First-principles data

FeAlNi2 in P4/mmm, no. 123, under uniaxial strain of -1.5% in the [001] direction by revPBE -> magnetic moment 0.86 μB per atom
NiAs-type CrSb by DFT-PBEsol -> magnetic moment 1.34 μB per atom
In2NiCo in P4/mmm, no. 123 by DFT-PBEsol -> magnetic moment 0.18 μB per atom
ReTiSe4 in P-6m2, no. 187 by vdW-DF-cx -> magnetic moment 0.00 μB per atom
MnPSe3 in C2/m by rev-vdW-DF2 -> magnetic moment 0.00 μB per atom
MnFePb4 in I422 by DFT-PBE -> magnetic moment 0.90 μB per atom
Ni5Pt2Fe in P4/mmm, no. 123, +0.75% (001) biaxial strain by DFT (LDA) -> magnetic moment 0.79 μB per atom
Fe2S2Se, sheet by DFT-HSE06 (remark: not the ground state; doubtful) -> magnetic moment 0.67 μB per atom
CoAgAl2 in P4/mmm by DFT-PBE -> magnetic moment 0.13 μB per atom
IrCo2Ni in Pmmm, +3.6% shear strain between [010] and [001] by DFT-PBEsol (remark: not the ground state) -> magnetic moment 1.01 μB per atom
LaMnAg2 in P4/mmm by LDA (VWN) -> magnetic moment 1.02 μB per atom
PtNiCo4Ru2 in P2/m, no. 10 by DFT-PBE -> magnetic moment 0.97 μB per atom
Fe2Th in Fd-3m, no. 227 by DFT (LDA) -> magnetic moment 0.81 μB per atom
GdLaO2S in P3m1, no. 156 by DFT-HSE06 -> magnetic moment 1.40 μB per atom
VLi2Se2 in P-4m2, no. 115 by HSEsol -> magnetic moment 0.60 μB per atom
MgCo3Ni3Sn6 in Cmm2, +1.6% biaxial strain in the (001) plane, other dimensions held by DFT-PBEsol -> magnetic moment 0.09 μB per atom